Simulation summary

| Compound | Symmetry | Case | Theory | V/N [A^3/atom] |
|---|---|---|---|---|
| Sn3Si2GeN8 | Cm, No. 8 | pressurized to 10 GPa | vdW-DF-cx | 10.7 |
| Rh2Pt4In7Sn | Pm | - | DFT-PBEsol | 20.5 |
| ZrTiCo2 | Fm-3m | -0.8% biaxial strain in the (111) plane | EAM (force field) | 14.8 |
| AlBa2P2 | Cmc21, No. 36 | - | DFT-PBEsol | 29.2 |
| InLaS2 | R-3m, No. 166 | - | PET-OMat-S (machine-learned potential) | 29.3 |
| RuBe4Ge | F-43m, No. 216 | - | MACE-MPA-0 (machine-learned potential) | 9.5 |
| ScAuAl | P-62c | +1.6% biaxial strain in the (10-10) plane | DFT-r2SCAN | 18.8 |
| NbTa3O10 | Cm, No. 8 | pressurized to 4 GPa | TM | 13.7 |
| Sn3S | Pmm2, No. 25 | - | r2SCAN+rVV10 | 26.6 |
| CoMgO2 | Pmmm, No. 47 | - | rigid-ion Morse (force field) | 9.5 |
| CuNiMg2 | Fm-3m, No. 225 | - | MACE-MPA-0 (machine-learned potential) | 15.0 |
| Al2In4N3As3 | P3m1, No. 156 | - | mBEEF | 19.7 |